| formula | space group | case | theory | remark | ΔΦ relative to the clean surface [eV] |
|---|---|---|---|---|---|
| Mo | Im$\bar{3}$m | Si impurity on the (110) surface, unreconstructed, with the step along [1-11], on the vicinal (5 4 -1) surface with terraces 11.5 Å wide, one Si per 8.1 Å of step, with Si in place of a step-edge Mo atom | PBEsol | converged only to about 0.04 eV | -0.01 |